{"compound": "slab model of the tetragonal HfO2 (100) surface (P42/nmc, free-standing, 8 cation layers)", "system": "indexed on a 3.6 × 3.6 × 5.2 Å cell, with 1 × (O replaced by 2 F) on each face per 37 Å² cell", "method": "one-shot HSE06 on r2SCAN+rVV10 orbitals and geometries", "remark": "this method missed its lab check; it may have no barrier to the lower form; only metastable; the k-mesh can miss a band edge", "IE from the bulk valence band edge (higher-E_vac face) [eV]": 9.98, "ionisation energy from the bulk band edge (face with the lower vacuum level) [eV]": 9.35}
{"compound": "a free-standing (-111) film of 5 cation layers cut from monoclinic (P21/c) ZrO2", "system": "in-plane lattice relaxed, with areas as cut, bare", "method": "one-shot HSE06 on r2SCAN+rVV10 orbitals and geometries", "remark": "not checked against measurements; the k-mesh can miss a band edge", "average ionization potential of the two surfaces [eV]": 7.66, "Eea averaged over the two sides [eV]": 2.57, "computed electronic band gap (counting any surface states) [eV]": 5.1}
{"compound": "substrate-free Hf0.5Zr0.5O2 film with a thickness of 6 cation layers, cut parallel to the (100) plane of the polar Pca21 crystal", "system": "polar axis c, Hf and Zr in alternate planes, with 2 × (O added as a peroxide) on each face per 26 Å² cell", "method": "HSE06 on r2SCAN+rVV10 geometries", "remark": "this method missed its lab check; the k-mesh can miss a band edge", "bulk-referenced ionization potential of the positively polarized surface [eV]": 9.84, "bulk-referenced ionization potential of the negatively polarized surface [eV]": 10.00}